DFT results

compound & system & functional & remark & result \\
\hline
GaN(10-10) with one NH2 adsorbed at each top-layer Ga site and one H at each top-layer N site & surface N atom (bonded to 2 H, and to O of the adsorbate; donating an H bond to N; 1.8 Å above the adsorbate-free surface's top heavy atom) beside reacted O3 (split into H2NO (with NH2 from the slab, with no bond to the surface) and O2 (on Ga)), coverage 1.01 per nm² & r2SCAN on r2SCAN+rVV10 geometries & other products may be lower & Bader atomic charge q(N) in the electronic ground state -0.48 e \\
pristine TiN (100) facet & N atom (in C4H12HfN2; bonded to 2 C and Hf, and to Ti of the surface) of the adsorbed product of the step Hf(NMe2)3* → Hf(NMe2)2* + NMe2* (earlier: Hf(NMe2)4 dissociates at its bond to NMe2), coverage 0.86 per nm² & r2SCAN on r2SCAN+rVV10 geometries & the program warned about the relaxation's electronic state; the product may have lower forms & Bader atomic charge q(N) in the electronic ground state -1.31 e; final-state Bader charge of N, including the core-hole charge -1.22 e; increase in the adsorbate's Bader electron population with the core hole (an overestimate of the charge transfer) 0.68 \\
pristine AlN (10-10) facet & N atom (in C3H8N; bonded to 2 C, and to Al of the surface) of reacted Hf(NEtMe)4 (split into C9H24HfN3 (on Al and N) and C3H8N (on Al)), coverage 0.59 per nm² & r2SCAN on r2SCAN+rVV10 geometries & other products may be lower & Bader atomic charge q(N) in the electronic ground state -1.44 e; final-state Bader charge of N, including the core-hole charge -1.28 e; increase in the adsorbate's Bader electron population with the core hole (an overestimate of the charge transfer) 0.19 \\
amine-functionalized monoclinic HfO2(001) bearing 3.8 bridging NH2 and 3.8 bridging OH groups per square nanometer & N atom (bonded to 2 H and N, and to Hf of the surface; donating an H bond to O) of intact adsorbed N2H4, coverage 0.95 per nm² & r2SCAN on r2SCAN+rVV10 geometries & the surface is metastable, as it has a lower form & Bader atomic charge q(N) in the electronic ground state -0.90 e; final-state Bader charge of N, including the core-hole charge -1.00 e; increase in the adsorbate's Bader electron population with the core hole (an overestimate of the charge transfer) 0.18 \\